{"formula": "tetragonal Nb₄N₃", "sg": "I4/mmm", "case": "migration of the boron interstitial, on the way B takes a site of N and pushes that atom out, at the highest saddle for diffusion in three dimensions, B next to 6 Nb, host N displaced off the lattice sites", "xc": "r2SCAN", "minimum B-Nb distance [Å]": 2.00, "distance from B to the nearest occupied ideal Nb lattice site [Å]": 1.45, "B displacement from the center of the nearest N vacancy [Å]": 1.6, "jump length of B [Å]": 3.11}